When Hf₃PtSe₈ [P-3m1, no. 164] is calculated with r2SCAN+D3(BJ), the volume is 24.2 Å³ per atom.
When Cu₂SiTe₃ [Cm, no. 8] is calculated with WC (remark: doubtful: it includes the strain energy of another functional's geometry), the energy of formation is 0.14 eV per atom.
We ran r2SCAN on TiIrSi [Pnma] and found that its elastic Debye temperature is 451.1 K.
We ran PBEsol+DMFT on VHfNbS6 [R3] and found that its largest lasting moment of a d shell in the paramagnet is 1.378 μB, its largest instantaneous moment of a d shell is 2.112 μB and its mass enhancement of the quasiparticles is 2.201.
We ran r2SCAN on BaIrRhO6 [P312] (at 8 GPa) and found that its lattice constant a is 5.240 Å, its lattice constant c is 5.200 Å, its density is 7.096 g/cm³, its mean distance to the nearest neighbour is 2.002 Å, its shortest distance from O to its first shell of neighbours is 1.928 Å and its longest distance from O to its first shell of neighbours is 1.944 Å.
When Cd2Hg2SSe3 [R3m] is calculated with Stillinger-Weber (force field), the elastic constant C44 is 23.12 GPa, the Poisson's ratio (Hill average) is 0.294, the longitudinal speed of sound in a polycrystal is 3.611 km/s, the transverse speed of sound in a polycrystal is 1.951 km/s and the elastic Debye temperature is 215.6 K.
We ran PET-OMat-S (machine-learned potential) on Ca3Ag2Al [P4/mmm] and found that its lowest optical phonon at the zone centre (negative if imaginary) is 61.55 cm⁻¹.
We ran MVS on KRhSe2 [R-3m] (+2% uniaxial strain along [0001], other dimensions held) and found that its theoretical smallest direct gap is 1.281 eV.
When NaLi₂AcP₂ [P-3m1, no. 164] (+1.6% strain applied along the [0001] axis) is calculated with SCAN, the median energy of the optical transitions is 4.348 eV, the energy relative to the unstrained cell is 1.433 meV/atom and the uniaxial stress, positive in tension is 1.483 GPa.
When Li2CdPbO4 [P2/m] is calculated with WC, the mean electron mass is 0.30 electron masses.
When Hf2OF5 [Immm] is calculated with r2SCAN, the reflectance at 589 nm is 3.509 %, the refractive index at 589 nm is 0.746, the extinction coefficient at 589 nm is 0.209, the refractive index at 193 nm is 1.816 and the extinction coefficient at 193 nm is 0.235.
When HgZn4S2Se3 [R3m] (-2.4% biaxial strain in the (10-10) plane, other dimensions held) is calculated with Stillinger-Weber (force field), the energy relative to the unstrained cell is 14.36 meV/atom and the mean in-plane stress, positive in tension is -4.536 GPa.